Computed values

We ran PET-MAD-S 1.6 (machine-learned potential) on monoclinic Pb$_{6}$S$_{3}$SnTe$_{4}$ (space group #8) and found that its bulk modulus K is 25 GPa.

We ran PBEsol on tetragonal ordered Y$_{2}$Mg$_{0.5}$Zn$_{0.5}$ (space group #123) and found that its bulk modulus K is 46 GPa.

When cubic AuLaSn (space group #216) is calculated with PBEsol, the bulk modulus K is 79 GPa.

When Ce3CrN (space group Pm-3m) is calculated with r²SCAN (remark: doubtful), the bulk modulus K is 30 GPa.